| Compound | Space group | Functional | Result |
|---|---|---|---|
| Sr2CdAs2 | Cmc21, orthorhombic | r²SCAN+rVV10 | rms displacement at 298 K (Sr, a) 0.100 Å; rms displacement at 298 K (Sr, b) 0.109 Å; rms displacement at 298 K (Sr, c) 0.115 Å; rms displacement at 298 K (Cd, a) 0.095 Å; rms displacement at 298 K (Cd, b) 0.109 Å; rms displacement at 298 K (Cd, c) 0.117 Å |
| Sc2Ni2Sn | P4/mbm | r²SCAN | rms displacement at 298 K (Sc, c) 0.081 Å; rms displacement at 298 K (Sc, perpendicular to c) 0.087 Å; rms displacement at 298 K (Ni, c) 0.111 Å; rms displacement at 298 K (Ni, perpendicular to c) 0.088 Å; rms displacement at 298 K (Sn, c) 0.088 Å; rms displacement at 298 K (Sn, perpendicular to c) 0.077 Å |
| MnScAlS4 | Imma, orthorhombic | r²SCAN | rms displacement at 298 K (Mn, a) 0.109 Å; rms displacement at 298 K (Mn, b) 0.113 Å; rms displacement at 298 K (Mn, c) 0.114 Å; rms displacement at 298 K (Sc, a) 0.095 Å; rms displacement at 298 K (Sc, b) 0.085 Å; rms displacement at 298 K (Sc, c) 0.094 Å |
| RbEu(SO4)2 | C2/c, monoclinic | r²SCAN | rms displacement at 298 K (S, a) 0.108 Å; rms displacement at 298 K (S, b) 0.093 Å; rms displacement at 298 K (S, c) 0.098 Å; rms displacement at 298 K (O, a) 0.126 Å; rms displacement at 298 K (O, b) 0.116 Å; rms displacement at 298 K (O, c) 0.122 Å |
| CaZrV2O8 | I-4m2, tetragonal | r²SCAN | rms displacement at 298 K (Ca, c) 0.072 Å; rms displacement at 298 K (Ca, perpendicular to c) 0.076 Å; rms displacement at 298 K (Zr, c) 0.060 Å; rms displacement at 298 K (Zr, perpendicular to c) 0.071 Å; rms displacement at 298 K (V, c) 0.059 Å; rms displacement at 298 K (V, perpendicular to c) 0.070 Å |
| MgFe(CO3)2 | P-1, triclinic | r²SCAN+U | rms displacement at 298 K (C, a) 0.071 Å; rms displacement at 298 K (C, b) 0.071 Å; rms displacement at 298 K (C, c) 0.076 Å; rms displacement at 298 K (O, a) 0.079 Å; rms displacement at 298 K (O, b) 0.079 Å; rms displacement at 298 K (O, c) 0.093 Å |
| Rb2ScSi4O10F | I4/m, tetragonal | r²SCAN | rms displacement at 298 K (Rb, c) 0.108 Å; rms displacement at 298 K (Rb, perpendicular to c) 0.114 Å; rms displacement at 298 K (Sc, c) 0.069 Å; rms displacement at 298 K (Sc, perpendicular to c) 0.070 Å; rms displacement at 298 K (Si, c) 0.074 Å; rms displacement at 298 K (Si, perpendicular to c) 0.070 Å |
| BaGe6N8 | Imm2, orthorhombic | r²SCAN | rms displacement at 298 K (Ba, a) 0.104 Å; rms displacement at 298 K (Ba, b) 0.101 Å; rms displacement at 298 K (Ba, c) 0.107 Å; rms displacement at 298 K (Ge, a) 0.060 Å; rms displacement at 298 K (Ge, b) 0.061 Å; rms displacement at 298 K (Ge, c) 0.056 Å |
| BaZnSi | P63/mmc, hexagonal | r²SCAN | rms displacement at 298 K (Ba, c) 0.106 Å; rms displacement at 298 K (Ba, perpendicular to c) 0.103 Å; rms displacement at 298 K (Zn, c) 0.104 Å; rms displacement at 298 K (Zn, perpendicular to c) 0.095 Å; rms displacement at 298 K (Si, c) 0.118 Å; rms displacement at 298 K (Si, perpendicular to c) 0.086 Å |
| BaBiBO4 | P21/m | r²SCAN | rms displacement at 298 K (Ba, a) 0.099 Å; rms displacement at 298 K (Ba, b) 0.090 Å; rms displacement at 298 K (Ba, c) 0.095 Å; rms displacement at 298 K (Bi, a) 0.096 Å; rms displacement at 298 K (Bi, b) 0.115 Å; rms displacement at 298 K (Bi, c) 0.084 Å |
| Zr2Ti2C3 | C2/m, monoclinic | r²SCAN | rms displacement at 298 K (Zr, a) 0.051 Å; rms displacement at 298 K (Zr, b) 0.050 Å; rms displacement at 298 K (Zr, c) 0.053 Å; rms displacement at 298 K (Ti, a) 0.055 Å; rms displacement at 298 K (Ti, b) 0.057 Å; rms displacement at 298 K (Ti, c) 0.052 Å |
| Ba2Sc2O5 | Pnma | r²SCAN | rms displacement at 298 K (Ba, a) 0.089 Å; rms displacement at 298 K (Ba, b) 0.076 Å; rms displacement at 298 K (Ba, c) 0.085 Å; rms displacement at 298 K (Sc, a) 0.071 Å; rms displacement at 298 K (Sc, b) 0.082 Å; rms displacement at 298 K (Sc, c) 0.072 Å |
| TiAl2 | I41/amd | r²SCAN | rms displacement at 298 K (Ti, c) 0.062 Å; rms displacement at 298 K (Ti, perpendicular to c) 0.065 Å; rms displacement at 298 K (Al, c) 0.073 Å; rms displacement at 298 K (Al, perpendicular to c) 0.071 Å |
| Gd3AlO6 | Cmc21, orthorhombic | r²SCAN | rms displacement at 298 K (O, a) 0.081 Å; rms displacement at 298 K (O, b) 0.078 Å; rms displacement at 298 K (O, c) 0.075 Å |
| Ag5MgSbO6 | P-31c, trigonal | r²SCAN | rms displacement at 298 K (O, c) 0.085 Å; rms displacement at 298 K (O, perpendicular to c) 0.092 Å |
| NiAs-type RhTe | - | r²SCAN | rms displacement at 298 K (Rh, c) 0.083 Å; rms displacement at 298 K (Rh, perpendicular to c) 0.105 Å; rms displacement at 298 K (Te, c) 0.090 Å; rms displacement at 298 K (Te, perpendicular to c) 0.078 Å |
| NaSr2IO6 | P21/c | r²SCAN | rms displacement at 298 K (I, a) 0.062 Å; rms displacement at 298 K (I, b) 0.064 Å; rms displacement at 298 K (I, c) 0.061 Å; rms displacement at 298 K (O, a) 0.099 Å; rms displacement at 298 K (O, b) 0.103 Å; rms displacement at 298 K (O, c) 0.100 Å |
| NaV(SO4)2 | C2/m | r²SCAN+U | rms displacement at 298 K (S, a) 0.088 Å; rms displacement at 298 K (S, b) 0.099 Å; rms displacement at 298 K (S, c) 0.097 Å; rms displacement at 298 K (O, a) 0.118 Å; rms displacement at 298 K (O, b) 0.130 Å; rms displacement at 298 K (O, c) 0.121 Å |
| Ag2GeSeS2 | Cmc21 | r²SCAN | rms displacement at 298 K (Se, a) 0.194 Å; rms displacement at 298 K (Se, b) 0.112 Å; rms displacement at 298 K (Se, c) 0.111 Å; rms displacement at 298 K (S, a) 0.136 Å; rms displacement at 298 K (S, b) 0.155 Å; rms displacement at 298 K (S, c) 0.169 Å |
| SrSeO4 | P21/c, monoclinic | r²SCAN | rms displacement at 298 K (Sr, a) 0.098 Å; rms displacement at 298 K (Sr, b) 0.092 Å; rms displacement at 298 K (Sr, c) 0.092 Å; rms displacement at 298 K (Se, a) 0.083 Å; rms displacement at 298 K (Se, b) 0.083 Å; rms displacement at 298 K (Se, c) 0.083 Å |
| Be(OH)2 | P212121, orthorhombic | r²SCAN | rms displacement at 298 K (Be, a) 0.084 Å; rms displacement at 298 K (Be, b) 0.084 Å; rms displacement at 298 K (Be, c) 0.085 Å; rms displacement at 298 K (O, a) 0.087 Å; rms displacement at 298 K (O, b) 0.086 Å; rms displacement at 298 K (O, c) 0.095 Å |
| Ba3Mn2HfO9 | P63/mmc | r²SCAN+U | rms displacement at 298 K (Ba, c) 0.082 Å; rms displacement at 298 K (Ba, perpendicular to c) 0.072 Å; rms displacement at 298 K (Mn, c) 0.052 Å; rms displacement at 298 K (Mn, perpendicular to c) 0.054 Å; rms displacement at 298 K (Hf, c) 0.052 Å; rms displacement at 298 K (Hf, perpendicular to c) 0.054 Å |
| CsVS2 | C2/c, monoclinic | r²SCAN+rVV10 | rms displacement at 298 K (Cs, a) 0.146 Å; rms displacement at 298 K (Cs, b) 0.152 Å; rms displacement at 298 K (Cs, c) 0.150 Å; rms displacement at 298 K (V, a) 0.119 Å; rms displacement at 298 K (V, b) 0.130 Å; rms displacement at 298 K (V, c) 0.088 Å |
| ordered Cs0.75Li0.25F | C2/m, monoclinic | r²SCAN | rms displacement at 298 K (Cs, a) 0.146 Å; rms displacement at 298 K (Cs, b) 0.151 Å; rms displacement at 298 K (Cs, c) 0.157 Å; rms displacement at 298 K (Li, a) 0.136 Å; rms displacement at 298 K (Li, b) 0.135 Å; rms displacement at 298 K (Li, c) 0.164 Å |